## Li2Pb2US6 in No. 12
r2SCAN+rVV10 results
avg. Bader vol. (Li): 4.0 Å³
avg. Bader vol. (Pb): 24.4 Å³
avg. Bader vol. (U): 17.3 Å³
avg. Bader vol. (S): 31.8 Å³

## Ra2LaTaO6 in C2/m
r²SCAN results
avg. Bader vol. (Ra): 26.8 Å³
avg. Bader vol. (La): 17.6 Å³
avg. Bader vol. (Ta): 9.0 Å³
avg. Bader vol. (O): 14.6 Å³

## Zr4VSe8 in No. 12
r²SCAN results
avg. Bader vol. (Zr): 13.8 Å³
avg. Bader vol. (V): 11.8 Å³
avg. Bader vol. (Se): 30.0 Å³

## Fe2Co3Pt4 in No. 12
r²SCAN results
avg. Bader vol. (Fe): 10.0 Å³
avg. Bader vol. (Co): 10.5 Å³
avg. Bader vol. (Pt): 17.3 Å³

## CuMgRhF6 in No. 102
r²SCAN results
avg. Bader vol. (Cu): 10.5 Å³
avg. Bader vol. (Mg): 4.7 Å³
avg. Bader vol. (Rh): 12.8 Å³
avg. Bader vol. (F): 13.1 Å³

## Fr2LiMoI6 in No. 225
r2SCAN+U+rVV10 results
avg. Bader vol. (Fr): 43.6 Å³
avg. Bader vol. (Li): 4.3 Å³
avg. Bader vol. (Mo): 16.9 Å³
avg. Bader vol. (I): 47.6 Å³

## La2PtAg in No. 123
r²SCAN results
avg. Bader vol. (La): 22.7 Å³
avg. Bader vol. (Pt): 29.4 Å³
avg. Bader vol. (Ag): 29.4 Å³

## LaPdSbO6 in P312
r²SCAN results
avg. Bader vol. (La): 19.3 Å³
avg. Bader vol. (Pd): 10.9 Å³
avg. Bader vol. (Sb): 9.0 Å³
avg. Bader vol. (O): 14.2 Å³

## PdPuCl6 in C2/m
r2SCAN+rVV10 results
avg. Bader vol. (Pd): 16.5 Å³
avg. Bader vol. (Pu): 18.6 Å³
avg. Bader vol. (Cl): 29.5 Å³

## Ca2PO3N in Pnma
r²SCAN results
avg. Bader vol. (Ca): 11.9 Å³
avg. Bader vol. (P): 3.0 Å³
avg. Bader vol. (O): 14.1 Å³
avg. Bader vol. (N): 17.1 Å³

## CaPd5Au6 in No. 65
r²SCAN results
avg. Bader vol. (Ca): 11.2 Å³
avg. Bader vol. (Pd): 16.0 Å³
avg. Bader vol. (Au): 18.6 Å³

## Ca3Ag4 in No. 148
r²SCAN results
avg. Bader vol. (Ca): 14.8 Å³
avg. Bader vol. (Ag): 31.5 Å³

## Cs2CuNbTe4 in No. 70
r2SCAN+rVV10 results
avg. Bader vol. (Cs): 40.2 Å³
avg. Bader vol. (Cu): 16.5 Å³
avg. Bader vol. (Nb): 17.8 Å³
avg. Bader vol. (Te): 48.7 Å³

## RbCaUCl6 in P-31c
r2SCAN+U results
avg. Bader vol. (Rb): 30.1 Å³
avg. Bader vol. (Ca): 13.2 Å³
avg. Bader vol. (U): 22.0 Å³
avg. Bader vol. (Cl): 37.5 Å³

## Hf6AuSn2 in No. 189
r²SCAN results
avg. Bader vol. (Hf): 18.1 Å³
avg. Bader vol. (Au): 27.2 Å³
avg. Bader vol. (Sn): 28.9 Å³

## Ba8IrPt2 in No. 12
r²SCAN results
avg. Bader vol. (Ba): 46.3 Å³
avg. Bader vol. (Ir): 47.6 Å³
avg. Bader vol. (Pt): 45.6 Å³